{"compound": "low-cristobalite SiO2(101) (single-silanol coverage: 4.9 nm⁻²)", "system": "band of the bend of OH bonded to Si (the highest in wavenumber of 3 such; 2 modes per cell) at the reacting site after the step Ge-O-H* + HfCl4 → Ge-O-HfCl3* + HCl (earlier: GeCl4 binds at O-H and loses Cl as HCl, then H2O replaces the grafted group's Cl with OH, releasing HCl (three times)), 1.6 nm² surface cell", "method": "rev-vdW-DF2", "remark": "not checked against measurements; the product may have lower forms", "infrared intensity (per cell, field normal to the surface) [km/mol]": 26}
{"compound": "OH/H-terminated Si(100)-(2×1) (one of each per dimer, all OH on the same side of the dimer row)", "system": "band of the Si-O stretch of O bonded to Hf and Si (mixed with the Hf-O stretch of O bonded to Hf and Si; one mode per cell) at the reacting site before the step O-H* + O-HfCl3* → (O)2HfCl2* + HCl (earlier: HfCl4 binds at O-H and loses Cl as HCl), 1.2 nm² surface cell", "method": "r2SCAN+rVV10", "remark": "not checked against measurements", "infrared intensity (per cell, field normal to the surface) [km/mol]": 170}
{"compound": "bare Ta(110) surface", "system": "band of the bend of CH bonded to two C and Ta (mixed with the C-C stretch of CH bonded to two C and Ta; bend of CH bonded to two C and two Ta; the higher in wavenumber of 2 such; one mode per cell) at the reacting site after the step RuCp2 → Ru(C5H5)* + C5H5*, 1.2 nm² surface cell", "method": "GGA-PBEsol", "remark": "not checked against measurements; the product may have lower forms", "infrared intensity (per cell, field normal to the surface) [km/mol]": 0.0}
{"compound": "(OH + H)/AlN(10-10) at full coverage (one OH atop each surface Al, one H atop each surface N)", "system": "band of the umbrella of CH3 bonded to N (6 modes per cell) at the reacting site after the step O-H* + Hf(NMe2)4 → O-Hf(NMe2)3* + HNMe2, 0.9 nm² surface cell", "method": "GGA-PBEsol", "remark": "not checked against measurements; the product may have lower forms", "infrared intensity (per cell, field normal to the surface) [km/mol]": 1.6}
{"compound": "β-Si3N4(10-10) functionalized with NH2 at 4.5/nm² and NH at 4.5/nm²", "system": "band of the scissor of NH2 bonded to Si (4 modes per cell) at the reacting site before the step N-H* + Hf(NMe2)4 → N-Hf(NMe2)3* + HNMe2, 1.3 nm² surface cell", "method": "GGA-PBEsol", "remark": "not checked against measurements", "infrared intensity (per cell, field normal to the surface) [km/mol]": 71}
{"compound": "a-InGaZnO4 (6.9 OH/nm²)", "system": "band of the bend of OH bonded to Ga and In (the highest in wavenumber of 4 such; one mode per cell) at the reacting site before the step O-H* + O-WF5* → (O)2WF4* + HF (earlier: WF6 binds at O-H and loses F as HF), 1.2 nm² surface cell", "method": "r2SCAN+rVV10", "remark": "not checked against measurements; one small patch, and a learned potential made the glass", "infrared intensity (per cell, field normal to the surface) [km/mol]": 5.4}
{"compound": "hydroxyl-covered (0001) face of alpha-Al2O3 with 15.3 bridged OH groups/nm²", "system": "band of the symmetric Al-O stretch of O bonded to three Al (mixed with the rock of CH3 bonded to Al; one mode per cell) at the reacting site after the step O-SiMe3* + AlMe3 → O-AlMe2* + SiMe4 (earlier: SiMe3(NMe2) binds at O-H and loses NMe2 as HNMe2), 1.4 nm² surface cell", "method": "r2SCAN+rVV10", "remark": "not checked against measurements; the product may have lower forms; less sure, as it couples to atoms that were held", "infrared intensity (per cell, field normal to the surface) [km/mol]": 0.1}
{"compound": "bare Ru(0001) surface", "system": "band of the scissor of CH2 bonded to C and three Ru (one mode per cell) at the reacting site before the step Et* → CH2=CH2* + H* (earlier: Et is adsorbed alone), 1.0 nm² surface cell", "method": "GGA-PBEsol", "remark": "not checked against measurements", "infrared intensity (per cell, field normal to the surface) [km/mol]": 0.1}